Computed values

Within DFT-r2SCAN, VCo3Ga2 in P4/mmm is found to have a DOS within ~0.2 eV of E_F of 0.651 states/eV per atom.
ordered Hf0.5Ti0.5Au in P4mm, No. 99 was studied in DFT-HSE06, where its lowest ω_opt(Γ) (< 0 if imaginary) equals 101.0 cm⁻¹.
Within SevenNet-0 (machine-learned potential), N2 O1 Si1 Ti1 in I4mm, No. 107 (remark: without LO-TO splitting) is found to have a highest Γ-point phonon frequency of 885 cm⁻¹.
ZnSeO4 in I41/a was studied in DFT (LDA), where its stiffness matrix element C33 equals 32.84 GPa, its stiffness matrix element C44 equals 29.31 GPa and its Poisson's ratio ν_H in the Hill approximation equals 0.321.
Within SevenNet-0 (machine-learned potential), Cu1 Se2 Ti3 Zr3 in P-62m, No. 189 is found to have a lowest ω_opt(Γ) (< 0 if imaginary) of 58.93 cm⁻¹.
Within HSEsol, In3 Zr1 in I4/mmm, No. 139 (+2.4% equibiaxial strain in (001), other strain components zero) is found to have a lowest ω_opt(Γ) (< 0 if imaginary) of 74.09 cm⁻¹.
Within r2SCAN-L, ordered Zr0.5Hf0.5Se2 in C2/m, No. 12 is found to have a theoretical band gap E_g of 0.6 eV.
Within DFT-r2SCAN, Ag1 C2 Ga1 V4 in P-6m2, No. 187 is found to have a formation energy of -0.5 eV per atom.
Within PET-OMAD-S (machine-learned potential), As4 B1 Ga1 In2 in Pmm2, No. 25 is found to have a G_VRH of 34.03 GPa, a modulus of elasticity (Hill average) of 87.25 GPa, a Poisson's ratio ν_H in the Hill approximation of 0.282, an empirical Vickers hardness estimate of 5.139 GPa, a longitudinal wave velocity of the polycrystalline aggregate of 4.480 km/s and a polycrystalline transverse sound velocity of 2.469 km/s.
As measured, Bi2GeO5 (orthorhombic, Cmc21) has an optical gap of 3.35 eV (powder, nanostructure, from absorption edge near 370 nm, nanosheet microflowers, UV-vis diffuse reflectance). Within DFT-r2SCAN, Bi2GeO5 in Cmc21 (-0.75% biaxial strain in the (100) plane) is found to have a theoretical band gap E_g of 3.1 eV.
Within DFT-r2SCAN, Al1 Cd1 O4 Sc1 in R3m, No. 160 (remark: doubtful) is found to have an average κ_L at 300 K of 8.492 W/(m·K), a phonon thermal conductivity perpendicular to the c-axis at 300 K of 10.69 W/(m·K) and an average κ_L at 300 K (isotopically pure) of 8.588 W/(m·K).
ZrIr2Fe in P4/mmm was studied in DFT-PBEsol, where its V/N equals 15 Å3/atom.
Cd1 Hg2 In3 S3 Sb3 in Cm, No. 8 was studied in AM05, where its formation energy equals -0.2 eV per atom.
Au1 N1 Sr2 in R-3m, No. 166 was studied in DFT-PBEsol, where its formation energy equals -0.6 eV per atom.
Within DFT-HSE06, Ru2InSn in P4/mmm is found to have a V/N of 16 Å3/atom.
Within DFT-PBEsol, LuNiAs in P63/mmc (remark: doubtful) is found to have a DOS within ~0.2 eV of E_F of 0.365 states/eV per atom.